## HfZrO4 [No. 4]
r2SCAN meta-GGA results
mean electron effective mass: 1.45 electron masses

## Cr4Fe3RuN2 [No. 139]
DFT (PBEsol) results
remark: doubtful
density of states within about 0.4 eV of the Fermi level: 1.124 states/eV per atom
spin polarisation near the Fermi level: -5.60 %
largest spin moment on one atom: 2.486 μB

## Y2Al3SnSi [Cm], As substituting for Sn, 1 in 4
DFT (PBE) results
remark: doubtful: it includes the strain energy of another functional's geometry
substitution energy: -1.11 eV

## Nb6AlGa [Pm-3]
DFT (PBEsol) results
volume: 16.9 Å³ per atom

## ScIn2GaO6 [No. 146], neutral vacancy on the Sc sublattice, 40-atom cell, μ_i = μ_i(pure element)
PET-OMat-S (machine-learned potential) results
formation energy: 12.99 eV

## SnSiTe [P4/nmm], sheet, 2 layers
DFT-LDA results
density of states within about 0.2 eV of the Fermi level: 0.479 states/eV per atom

## Ni2GeSi [Pmn21], (100) surface, 6.8 Å film
DFT (PBE) results
mean distance to the nearest neighbour: 2.294 Å
distance between the film's outermost nuclei: 5.174 Å
shortest distance between two atoms: 2.243 Å

## Sc2VN3 [No. 164]
r²SCAN+D3(BJ) results
remark: without LO-TO splitting
highest zone-center phonon frequency: 654 cm⁻¹

## CuAu-ordered AlGaAs2 [No. 115]
DFT (PBEsol) results
shear modulus (Hill average): 41.01 GPa
Young's modulus (Hill average): 103.2 GPa
energy of mixing from GaAs and AlAs in the F-43m structure: 4.308 meV/atom
Poisson's ratio (Hill average): 0.258
longitudinal speed of sound in a polycrystal: 5.292 km/s
transverse speed of sound in a polycrystal: 3.023 km/s

## In5PAs4 [R3m], (11-20) surface, 4.3 Å film
DFT (PBEsol) results
surface energy: 0.46 J/m²

## LuInTa2O8 [P2]
r2SCAN meta-GGA results
formation energy: -3.07 eV per atom

## IrCuAl3 [No. 156], (11-20) surface, t_film = 8.4 Å
DFT (PBE) results
mean distance to the nearest neighbour: 2.481 Å
distance between the film's outermost nuclei: 6.425 Å
shortest distance between two atoms: 2.419 Å